tetragonal Zr8Nb in I4/mmm / PBEsol / compression modulus: 98 GPa
TiCoIrAl in P4222 / MACE-MPA-0 (machine-learned potential) / compression modulus: 200 GPa
trigonal Ac2SeTeCl2 in P-3m1 / HSE06 / compression modulus: 51 GPa
monoclinic ordered Zr0.5Hf0.5SeTe in P2/m / r²SCAN+rVV10 / compression modulus: 29 GPa
cubic Co2FeSi in Fm-3m / PET-OMat-S (machine-learned potential) / compression modulus: 185 GPa
Ir5Zn3 in Cmmm / MACE-MPA-0 (machine-learned potential) / compression modulus: 229 GPa
tetragonal Y2Pd2O5 in P4_2/m / PBEsol / compression modulus: 159 GPa
NiAgIr3 in Cm / MACE-MPA-0 (machine-learned potential) / compression modulus: 234 GPa
K3NbO4 in I-42m / HSE06 / compression modulus: 34 GPa
tetragonal YPd5S in P4/mmm / MACE-MPA-0 (machine-learned potential) / compression modulus: 117 GPa
tetragonal Ni5Ag2Sb in I4/mmm / MACE-MPA-0 (machine-learned potential) / compression modulus: 140 GPa
monoclinic CaScAuSe3 in P2_1/m / PET-OMAD-S (machine-learned potential) / compression modulus: 53 GPa
tetragonal KAlTe2 in I4/mcm / PBEsol / compression modulus: 21 GPa
monoclinic PdCo2Sn4 in C2/m / MACE-MPA-0 (machine-learned potential) / compression modulus: 100 GPa
cubic ordered MnSe0.75S0.25 in P-43m / r2SCAN (remark: not the ground state) / compression modulus: 58 GPa
Nb4Mo2Si3Ge in Cm / PET-OMat-S (machine-learned potential) / compression modulus: 194 GPa
tetragonal CsKOsO4 in I-4 / BLYP / compression modulus: 15 GPa
orthorhombic HgPb3Se2Te2 in Cmmm / MACE-MPA-0 (machine-learned potential) / compression modulus: 37 GPa
orthorhombic MoCu5 in Cmmm / EAM (force field) (remark: doubtful: it relaxed to a cell whose proportions differ from the given one's by over 8%) / compression modulus: 133 GPa
tetragonal Zr2MoGe2 in P4/mbm / PBEsol / compression modulus: 166 GPa
tetragonal Pt5CuP in P4/mmm / PET-MAD-S 1.6 (machine-learned potential) / compression modulus: 209 GPa
trigonal CaSbAsO6 in P312 / PBEsol / compression modulus: 114 GPa
TaMnAl2 in P4/mmm / PBEsol / compression modulus: 154 GPa
LaYMn2Al6 in Fm-3m / r2SCAN / compression modulus: 93 GPa